Formula & Space group & Method & Remark & Result \\
\hline
trigonal barium calcium carbonate & #150 & DFT-r2SCAN & signs depend on the cell's orientation & piezoelectric stress coefficient e11 -0.02 C/m²; piezoelectric stress coefficient e14 0.00 C/m² \\
monoclinic Rb2Bi2(SeO3)3F2 & #8 & DFT-r2SCAN & signs depend on the cell's orientation & piezoelectric stress coefficient e31 0.30 C/m²; piezoelectric stress coefficient e32 0.45 C/m²; piezoelectric stress coefficient e33 0.12 C/m²; piezoelectric stress coefficient e35 -0.22 C/m² \\
monoclinic Rb2TiSi6O15 & #9 & DFT-r2SCAN & signs depend on the cell's orientation & piezoelectric stress coefficient e11 0.05 C/m²; piezoelectric stress coefficient e12 -0.16 C/m²; piezoelectric stress coefficient e13 -0.12 C/m²; piezoelectric stress coefficient e15 0.02 C/m²; piezoelectric stress coefficient e24 0.13 C/m²; piezoelectric stress coefficient e26 0.06 C/m² \\
tetragonal Al2BiP & #122 & r2SCAN+rVV10 and r2SCAN & signs depend on the cell's orientation & piezoelectric stress coefficient e14 0.11 C/m²; piezoelectric stress coefficient e36 0.13 C/m² \\
orthorhombic Sr2YCu2AlO7 & #46 & r2SCAN and HSE06 & signs depend on the cell's orientation & piezoelectric stress coefficient e15 0.17 C/m²; piezoelectric stress coefficient e24 0.05 C/m²; piezoelectric stress coefficient e31 0.25 C/m²; piezoelectric stress coefficient e32 -0.11 C/m²; piezoelectric stress coefficient e33 -0.59 C/m² \\
rhombohedral MgCdSeS & #160 & r2SCAN+rVV10 and r2SCAN & signs depend on the cell's orientation & piezoelectric stress coefficient e15 0.12 C/m²; piezoelectric stress coefficient e22 0.22 C/m²; piezoelectric stress coefficient e31 0.16 C/m²; piezoelectric stress coefficient e33 -0.34 C/m² \\
orthorhombic V3O5F & #31 & r2SCAN+U and HSE06 & signs depend on the cell's orientation & piezoelectric stress coefficient e15 -0.27 C/m²; piezoelectric stress coefficient e24 1.30 C/m²; piezoelectric stress coefficient e31 0.67 C/m²; piezoelectric stress coefficient e32 0.29 C/m²; piezoelectric stress coefficient e33 0.53 C/m² \\
MgGeN2 & I-42d & DFT-r2SCAN & signs depend on the cell's orientation & piezoelectric stress coefficient e14 0.48 C/m²; piezoelectric stress coefficient e36 0.90 C/m² \\
triclinic BaGeB2S6 & #1 & DFT-r2SCAN & signs depend on the cell's orientation & piezoelectric stress coefficient e21 -0.07 C/m²; piezoelectric stress coefficient e22 0.19 C/m²; piezoelectric stress coefficient e23 0.04 C/m²; piezoelectric stress coefficient e24 -0.07 C/m²; piezoelectric stress coefficient e25 -0.03 C/m²; piezoelectric stress coefficient e26 0.29 C/m² \\
triclinic NiAsO3 & #1 & r2SCAN+U and HSE06 & signs depend on the cell's orientation & piezoelectric stress coefficient e11 0.12 C/m²; piezoelectric stress coefficient e12 0.49 C/m²; piezoelectric stress coefficient e13 0.22 C/m²; piezoelectric stress coefficient e14 0.06 C/m²; piezoelectric stress coefficient e15 -0.15 C/m²; piezoelectric stress coefficient e16 -0.15 C/m² \\
Ti2VO3(PO4) & P1 & r2SCAN+U and HSE06 & signs depend on the cell's orientation & piezoelectric stress coefficient e21 0.32 C/m²; piezoelectric stress coefficient e22 -0.08 C/m²; piezoelectric stress coefficient e23 0.46 C/m²; piezoelectric stress coefficient e24 0.21 C/m²; piezoelectric stress coefficient e25 -0.14 C/m²; piezoelectric stress coefficient e26 -0.20 C/m² \\
tetragonal indium orthotantalate & #109 & DFT-r2SCAN & signs depend on the cell's orientation & piezoelectric stress coefficient e15 0.12 C/m²; piezoelectric stress coefficient e31 -0.24 C/m²; piezoelectric stress coefficient e33 -0.53 C/m² \\
rhombohedral BiCr3(BO3)4 & #155 & r2SCAN+U and HSE06 & signs depend on the cell's orientation & piezoelectric stress coefficient e11 0.24 C/m²; piezoelectric stress coefficient e14 -0.21 C/m² \\
monoclinic KSbB2O6 & #9 & DFT-r2SCAN & signs depend on the cell's orientation & piezoelectric stress coefficient e11 -0.05 C/m²; piezoelectric stress coefficient e12 -0.07 C/m²; piezoelectric stress coefficient e13 -0.08 C/m²; piezoelectric stress coefficient e15 -0.07 C/m²; piezoelectric stress coefficient e24 -0.14 C/m²; piezoelectric stress coefficient e26 -0.11 C/m² \\
orthorhombic Ga2SnO4 & #40 & DFT-r2SCAN & signs depend on the cell's orientation & piezoelectric stress coefficient e15 1.05 C/m²; piezoelectric stress coefficient e24 1.03 C/m²; piezoelectric stress coefficient e31 0.65 C/m²; piezoelectric stress coefficient e32 0.60 C/m²; piezoelectric stress coefficient e33 0.32 C/m² \\
trigonal PbBAsO5 & #144 & DFT-r2SCAN & signs depend on the cell's orientation & piezoelectric stress coefficient e11 0.15 C/m²; piezoelectric stress coefficient e14 0.11 C/m²; piezoelectric stress coefficient e15 0.01 C/m²; piezoelectric stress coefficient e22 0.05 C/m²; piezoelectric stress coefficient e31 -0.08 C/m²; piezoelectric stress coefficient e33 -0.30 C/m² \\